Simulation summary

crystal  space group  system  functional  result
bixbyite In2O3  Ia-3  Al on In's site next to Zr on In's site  DFT-HSE06  defect magnetic moment μ in the q = +1 state 0 Bohr magnetons
beta-gallia  C2/m  Al_Ga–O_i  DFT-HSE06  defect magnetic moment μ in the q = +1 state 1 Bohr magnetons; defect magnetic moment μ in the q = 0 state 0 Bohr magnetons; defect magnetic moment μ in the q = -2 state 0 Bohr magnetons
α-quartz silicon dioxide  P3221  C_O–Hf_Si  DFT-HSE06  defect magnetic moment μ in the q = 0 state 2 Bohr magnetons
diamond cubic Si  Fd-3m  Se on Si's site next to interstitial O  DFT-HSE06  defect magnetic moment μ in the q = +2 state 0 Bohr magnetons; defect magnetic moment μ in the q = +1 state 1 Bohr magnetons; defect magnetic moment μ in the q = 0 state 0 Bohr magnetons